monoclinic HfO2 (P21/c), barium–tungsten defect pair (Ba_Hf–W_Hf), q = -1, S = 1/2, approximately C1 symmetry
functional: PBEsol on HSE06 geometries
net spin magnetization summed over all Ba sites: 0.00 electrons
net spin magnetization summed over all Hf sites: 0.05 electrons
net spin magnetization summed over all O sites: 0.24 electrons
net spin magnetization summed over all W sites: 0.71 electrons